Relaxed structures from a DFT study of an O vacancy near the interface of HfO2 on GaN(0001)

They can include metastable forms and reference structures, such as a clean host or a free molecule. Learned potentials proposed many of the starting structures, and made any amorphous part.

A periodic cell (Ga150H8Hf72N150O145, charge +2), relaxed in HSE06:
525
Lattice="11.037 11.47 0 -11.92 11.47 0 0.3635 -0.1144 23.3649" pbc="T T T"
N -2.999 14.098 0.043
N -6.154 14.904 0.046
N 0.573 1.671 0.105
N -2.579 2.641 0.073
N 2.543 4.044 0.134
N 4.868 6.429 0.134
N -1.207 7.894 0.089
N -10.497 10.302 0.103
N 0.985 10.288 0.093
N -5.2 11.911 0.068
N 6.27 11.914 0.067
N 0.137 13.124 0.145
N 5.31 14.922 0.082
N 2.111 15.494 0.143
N -0.986 16.225 0.134
N -1.677 19.374 0.098
N -0.552 4.766 0.155
N -6.638 6.44 0.196
N 1.847 7.071 0.216
N -4.485 8.648 0.212
N 7 8.659 0.204
N -7.336 9.373 0.239
N 4.156 9.371 0.198
N 1.381 18.537 0.195
N -3.485 5.667 0.291
N -2.146 10.96 0.295
N 9.322 10.97 0.313
N -8.274 12.5 0.31
N 3.207 12.494 0.32
N -3.927 17.14 0.261
Ga 4.355 4.612 0.727
Ga 0.557 8.465 0.736
Ga -2.652 9.105 0.698
Ga 0.098 19.947 0.72
Ga -3.104 20.585 0.726
Ga -0.8 2.956 0.79
Ga -3.951 3.821 0.803
Ga 1.226 5.305 0.832
Ga 5.833 10.1 0.84
Ga -8.702 10.647 0.76
Ga 2.793 10.633 0.75
Ga -3.436 12.346 0.784
Ga 8.03 12.352 0.79
Ga -6.538 13.138 0.828
Ga 4.94 13.142 0.837
Ga -1.221 14.416 0.791
Ga -4.378 15.291 0.766
Ga 3.904 16.085 0.769
Ga 0.781 16.767 0.819
Ga -2.109 17.609 0.831
Ga -1.666 6.149 0.854
Ga 3.557 7.652 0.938
Ga -5.639 10.107 0.853
Ga -9.679 13.731 0.888
Ga 1.794 13.712 0.911
Ga -4.852 6.884 0.989
Ga 6.628 6.886 0.956
Ga -11.819 11.45 0.95
Ga -0.337 11.445 0.95
Ga 3.064 19.118 0.977
N 4.437 4.599 2.719
N 0.507 8.422 2.721
N -2.599 9.159 2.707
N -8.753 10.699 2.749
N 2.727 10.694 2.741
N -3.456 12.255 2.742
N 8.017 12.257 2.749
N -4.352 15.307 2.74
N 3.989 16.071 2.748
N 0.062 19.895 2.717
N -3.042 20.633 2.72
N -0.813 3.025 2.771
N -3.918 3.839 2.768
N 1.339 5.343 2.784
N -1.716 6.128 2.797
N 3.576 7.648 2.849
N -5.658 9.998 2.797
N 5.819 9.997 2.789
N -6.548 13.035 2.766
N 4.929 13.036 2.775
N -9.659 13.752 2.818
N 1.822 13.751 2.835
N -1.252 14.496 2.77
N 0.899 16.813 2.776
N -2.152 17.596 2.78
N -4.825 6.879 2.878
N 6.66 6.878 2.853
N -7.916 7.651 2.875
N -0.378 11.446 2.852
N -11.857 11.455 2.85
Ga -2.584 2.557 3.412
Ga 2.689 4.082 3.404
Ga -0.409 4.818 3.421
Ga 4.887 6.353 3.441
Ga 1.788 7.128 3.414
Ga -1.262 7.922 3.391
Ga -4.347 8.693 3.418
Ga 7.128 8.689 3.412
Ga 4.052 9.447 3.413
Ga -7.429 9.454 3.422
Ga -10.505 10.175 3.418
Ga 0.976 10.173 3.417
Ga -2.168 10.934 3.397
Ga 9.31 10.939 3.401
Ga -5.215 11.771 3.417
Ga 6.26 11.767 3.419
Ga -8.314 12.478 3.399
Ga 3.165 12.472 3.405
Ga -3.023 14.029 3.403
Ga -6.129 14.824 3.384
Ga 5.342 14.822 3.406
Ga 2.239 15.553 3.42
Ga -0.85 16.29 3.418
Ga -3.906 17.076 3.431
Ga 1.332 18.598 3.428
Ga -1.704 19.389 3.387
Ga 0.496 1.778 3.457
Ga -3.47 5.607 3.452
Ga 0.052 13.243 3.456
Ga 4.436 17.827 3.461
N -6.114 14.788 5.34
N 0.498 1.774 5.397
N -2.582 2.537 5.375
N 2.706 4.072 5.363
N -0.392 4.824 5.381
N -3.472 5.599 5.398
N 4.913 6.359 5.382
N 1.81 7.119 5.374
N -1.265 7.895 5.358
N -4.347 8.658 5.373
N 7.133 8.658 5.366
N -7.431 9.42 5.373
N 4.046 9.415 5.365
N 0.952 10.17 5.371
N -2.151 10.935 5.353
N 9.329 10.936 5.356
N -5.217 11.722 5.36
N 6.257 11.72 5.362
N -8.315 12.472 5.351
N 3.16 12.468 5.356
N 0.055 13.242 5.397
N -3.02 14.01 5.367
N 5.356 14.787 5.358
N 2.259 15.544 5.374
N -0.829 16.299 5.379
N -3.906 17.072 5.38
N 4.465 17.831 5.397
N 1.367 18.591 5.384
N -1.704 19.367 5.355
N 0.513 21.644 5.373
Ga 2.278 2.276 5.982
Ga -0.821 3.048 6.035
Ga 4.477 4.576 5.992
Ga 1.375 5.335 6.009
Ga -1.701 6.113 6.014
Ga -4.805 6.88 6.021
Ga 6.681 6.879 6.01
Ga 3.583 7.633 5.998
Ga 0.492 8.392 6.016
Ga -2.587 9.161 6.02
Ga 8.893 9.159 6.02
Ga -5.668 9.933 6.002
Ga 5.81 9.928 5.995
Ga -8.756 10.688 5.998
Ga 2.72 10.682 5.993
Ga -0.384 11.446 5.989
Ga 11.095 11.447 5.994
Ga -3.454 12.219 6.001
Ga 8.021 12.213 6.003
Ga -6.546 12.993 5.966
Ga 4.929 12.989 5.974
Ga 1.833 13.747 5.987
Ga -1.26 14.524 6.031
Ga -4.347 15.284 5.993
Ga 7.125 15.278 6.005
Ga 4.026 16.05 6.008
Ga 0.933 16.809 6.027
Ga -2.139 17.586 6.013
Ga 3.139 19.109 6.013
Ga 0.05 19.865 6.022
N 2.288 2.26 7.932
N 4.495 4.562 7.936
N 5.807 9.902 7.943
N -8.754 10.673 7.947
N 2.717 10.662 7.94
N -0.377 11.449 7.942
N 11.1 11.45 7.948
N -6.528 12.964 7.907
N 4.943 12.961 7.916
N 1.843 13.732 7.937
N -4.334 15.272 7.947
N 4.039 16.039 7.949
N -0.808 3.041 8.01
N 1.382 5.32 7.979
N -1.702 6.095 7.976
N -4.808 6.867 7.982
N 6.68 6.869 7.973
N 3.582 7.611 7.96
N 0.486 8.375 7.978
N -2.584 9.153 7.978
N 8.897 9.15 7.98
N -5.668 9.91 7.951
N -3.443 12.196 7.957
N 8.028 12.184 7.956
N -1.241 14.523 8.004
N 7.133 15.258 7.961
N 0.95 16.801 7.995
N -2.135 17.575 7.977
N 3.149 19.094 7.973
N 0.05 19.853 7.979
Ga 2.737 4.039 8.547
Ga -8.287 12.462 8.539
Ga 3.179 12.452 8.528
Ga -6.108 14.738 8.541
Ga 5.346 14.745 8.55
Ga 0.538 1.744 8.59
Ga -0.384 4.841 8.638
Ga -3.477 5.588 8.578
Ga 4.912 6.343 8.595
Ga 1.822 7.108 8.597
Ga -1.286 7.873 8.639
Ga -4.349 8.654 8.629
Ga 7.131 8.655 8.632
Ga -7.426 9.403 8.599
Ga 4.049 9.393 8.581
Ga 0.94 10.175 8.559
Ga -2.117 10.925 8.625
Ga 9.359 10.921 8.629
Ga -5.218 11.685 8.571
Ga 6.254 11.675 8.569
Ga 0.089 13.216 8.586
Ga -3.02 13.981 8.567
Ga 8.449 13.961 8.572
Ga 2.289 15.508 8.579
Ga -0.815 16.323 8.647
Ga -3.905 17.066 8.584
Ga 4.46 17.813 8.624
Ga 1.39 18.595 8.617
Ga 0.507 21.648 8.563
Ga -1.715 19.35 8.652
N 2.78 4.014 10.489
N -3.497 5.563 10.527
N 4.039 9.376 10.535
N 0.934 10.171 10.503
N 6.265 11.642 10.516
N -5.193 11.656 10.517
N 3.211 12.425 10.455
N -8.247 12.454 10.47
N 8.45 13.924 10.546
N -3.012 13.96 10.535
N -6.094 14.703 10.474
N 5.339 14.718 10.482
N 2.322 15.463 10.525
N -3.918 17.052 10.537
N 0.51 21.654 10.498
N 0.575 1.75 10.571
N 4.888 6.327 10.568
N 1.8 7.086 10.584
N -1.297 7.855 10.603
N -4.352 8.65 10.585
N 7.123 8.656 10.589
N -7.427 9.401 10.559
N -2.083 10.922 10.591
N 9.388 10.917 10.596
N 0.118 13.216 10.566
N 4.439 17.792 10.601
N 1.386 18.593 10.588
N -1.715 19.341 10.618
N -0.373 4.84 10.658
N -0.799 16.33 10.657
Ga 7.096 15.227 11.007
Ga -4.359 15.252 11.043
Ga -0.807 3.009 11.055
Ga 4.54 4.504 11.146
Ga 1.478 5.248 11.129
Ga -4.806 6.866 11.141
Ga 6.679 6.868 11.136
Ga 0.467 8.411 11.093
Ga -8.758 10.694 11.081
Ga 2.715 10.666 11.063
Ga -3.449 12.149 11.122
Ga 4.966 12.934 11.123
Ga -9.531 13.709 11.11
Ga 1.93 13.677 11.107
Ga -1.235 14.505 11.055
Ga 0.052 19.904 11.13
Ga 3.566 7.623 11.18
Ga -5.683 9.921 11.24
Ga 11.149 11.426 11.238
Ga 8.002 12.105 11.153
Ga -6.492 12.932 11.17
Ga 4.055 15.978 11.231
Ga 1.049 16.755 11.166
Ga 3.148 19.115 11.233
Ga -1.787 6.097 11.299
Ga -2.593 9.15 11.326
Ga 8.889 9.144 11.338
Ga 5.773 9.911 11.255
Ga -0.332 11.437 11.254
Ga -2.2 17.585 11.318
O -0.896 2.766 12.909
H 8.856 9.241 12.895
H -2.608 9.261 12.885
O 2.575 10.824 12.884
O -8.933 10.96 12.881
O 4.99 12.699 12.935
O -1.318 14.297 12.918
O 7.043 15.079 12.861
O -4.394 15.172 12.91
O 1.706 16.831 12.909
O 2.091 5.222 12.951
O -5.016 6.834 13
O 6.432 6.823 12.987
O 0.602 8.543 12.983
O -3.544 12.125 13.034
O -6.446 12.629 12.983
O 2.078 13.497 12.996
O -9.368 13.757 13.002
O -7.092 15.66 12.981
O 0.263 20.072 13.004
O -2.267 6.21 13.081
O 3.376 7.804 13.073
O -7.971 7.889 13.131
O -5.726 9.889 13.119
O 5.622 9.868 13.12
O -11.551 11.509 13.11
O -0.048 11.541 13.143
O 7.861 12.015 13.092
O 4.355 15.691 13.08
O -2.624 17.692 13.115
Hf 8.347 13.877 13.839
Hf 0.705 1.892 13.922
Hf 1.525 6.967 13.884
Hf -3.1 13.964 13.909
Hf 1.191 18.485 13.882
Hf 3.508 12.245 14.037
Hf 0.263 13.49 13.955
Hf -4.936 5.06 14.063
Hf 5.156 7.989 14.129
Hf -7.966 12.241 14.138
Hf -5.428 16.542 14.134
Hf -6.223 8.033 14.244
Hf 1.155 10.112 14.255
Hf 3.382 4.312 14.374
Hf -10.219 10.155 14.354
Hf -4.594 11.115 14.47
O 4.729 6.011 14.643
Hf 6.921 10.99 14.649
O -0.076 5.913 14.69
O -0.421 17.453 14.713
O 4.413 17.571 14.725
Hf 3.201 15.852 14.758
O 6.843 8.924 14.938
O 1.17 15.06 14.87
O -2.69 4.087 14.967
Hf -2.081 6.179 15.013
O -4.51 9.047 15.039
Hf -2.419 17.584 15.032
O 1.487 3.403 15.064
O -3.081 15.605 15.098
O -8.38 10.479 15.225
O -10.05 12.281 15.178
O -1.069 1.794 15.3
O 2.836 10.641 15.295
O -1.545 13.409 15.341
O 2.399 5.885 15.44
O -4.265 13.181 15.418
O -7.888 13.918 15.441
O 1.431 8.227 15.465
O 5.131 11.755 15.494
O 0.943 12.456 15.529
O 7.286 13.158 15.521
O 3.47 13.769 15.525
O 2.067 17.477 15.457
O 1.036 19.771 15.522
O -6.289 11.764 15.552
O -4.092 6.207 15.66
O -0.19 10.097 15.742
O 5.296 15.483 15.718
O -4.452 17.804 15.652
O -2.859 10.925 15.797
O -5.925 15.55 15.834
O -0.614 21.622 15.763
O 8.554 10.64 15.881
O 4.243 8.408 16.022
O -1.769 7.89 16.236
O -7.142 8.409 16.152
Hf 0.683 4.837 16.295
Hf 0.386 16.337 16.27
O -2.205 19.301 16.317
Hf -3.317 9.256 16.634
Hf -0.798 11.826 16.631
Hf 7.795 8.693 16.652
Hf 10.256 11.626 16.653
Hf -5.858 13.64 16.689
Hf 5.465 13.556 16.691
Hf -2.204 3.048 16.791
O -1.67 5.168 16.821
Hf 4.164 10.366 16.821
Hf -7.199 10.392 16.884
Hf -9.387 13.528 16.941
Hf -2.486 14.574 16.94
O -1.697 16.51 16.866
Hf 3.032 7.1 16.962
Hf 0.042 8.575 17.149
O 6.246 10.1 17.073
Hf 2.018 13.603 17.132
O 2.278 15.734 17.07
Hf 2.55 18.654 17.058
O 2.434 4.17 17.225
Hf -0.41 20.058 17.154
O 4.589 5.807 17.315
O -5.147 9.986 17.259
O -0.11 14.643 17.28
O -0.208 3.442 17.373
Hf -4.872 5.299 17.372
Hf -5.299 16.897 17.44
O 4.271 17.418 17.41
O 0.528 6.482 17.502
O 6.975 14.897 17.511
O 0.319 17.982 17.5
O 0.85 1.198 17.611
O -4.359 14.838 17.588
O -8.412 11.867 17.745
O 3.158 11.931 17.759
O 2.039 8.834 17.865
O 1.595 20.338 17.934
O 6.761 7.479 17.962
O -1.018 10.189 18.013
O 0.617 12.364 18.026
O -1.967 12.91 18.009
O 9.29 12.902 17.995
O -1.278 21.692 18.139
O -7.635 14.151 18.206
O 3.957 14.197 18.184
O -5.846 12.239 18.286
O 5.713 12.315 18.321
O -3.354 6.351 18.494
O 8.219 9.477 18.635
Hf -1.282 5.867 18.654
O -3.455 17.372 18.655
Hf 3.696 4.625 18.806
O -3.303 9.299 18.775
O 4.449 9.777 18.795
Hf 3.356 16.132 18.834
Hf -1.491 17.275 18.784
O -7.039 9.775 18.887
O 2.961 6.627 19.016
Hf -0.03 2.37 19.139
O -0.892 7.796 19.142
Hf 6.419 10.484 19.099
O 2.566 18.094 19.106
O -1.261 19.243 19.112
Hf -5.072 10.433 19.244
Hf -0.34 13.738 19.222
O -6.132 16.221 19.233
O 1.609 14.639 19.34
O 5.397 16.23 19.278
O 1.818 3.24 19.446
O -1.705 15.308 19.396
O -1.388 4.026 19.521
Hf -7.561 12.48 19.636
Hf 2.892 8.85 19.713
Hf 3.943 12.46 19.66
Hf -8.648 8.926 19.775
Hf -4.074 19.034 19.755
Hf -1.749 10.432 19.89
Hf 9.693 10.459 19.895
Hf -3.467 7.562 20.142
O -0.033 0.599 20.231
O -9.026 10.747 20.43
O 2.513 10.678 20.412
O -3.527 11.56 20.359
O 7.972 11.586 20.371
O -0.573 12.044 20.404
O -5.011 8.81 20.542
O 6.449 8.905 20.46
O 5.363 11.429 20.718
O -6.319 13.878 20.708
O -6.135 11.456 20.766
O 5.122 13.858 20.765
O 3.776 4.663 20.941
O -1.797 6.148 20.899
O 1.486 7.923 20.931
O 0.959 19.407 20.939
O -2.852 20.184 20.947
O -0.144 9.808 21.034
O 3.419 16.14 20.987
O -1.909 17.436 20.953
O 4.06 7.846 21.067
O -7.464 7.918 21.115
O 2.411 12.993 21.143
O -9.081 13.07 21.141
Hf -5.785 15.795 21.142
O 0.813 16.675 21.058
O 1.125 5.31 21.198
O -2.311 8.836 21.154
O -3.944 14.899 21.183
O 7.503 14.876 21.215
Hf 5.663 15.782 21.204
O -5.067 17.878 21.172
O -0.741 21.369 21.219
O -0.066 2.872 21.262
O -4.652 6.359 21.314
Hf -0.492 7.812 21.303
O -0.329 14.349 21.257
Hf -1.046 19.329 21.312
Hf 1.899 3.406 21.506
Hf 6.722 12.729 21.464
Hf -4.75 12.756 21.469
Hf 1.633 14.862 21.495
Hf 2.215 17.912 21.517
Hf -1.574 4.079 21.613
Hf 2.69 6.41 21.565
Hf 1.052 11.378 21.566
Hf -10.482 11.474 21.569
Hf -1.923 15.473 21.584
Hf 5.768 8.023 22.096
Hf -5.799 8.003 22.203
H -1.721 10.878 22.648
H -3.689 17.259 22.639
H -3.292 5.793 22.676
H 9.77 10.855 22.667
H -7.954 12.494 22.661
H 3.53 12.488 22.672
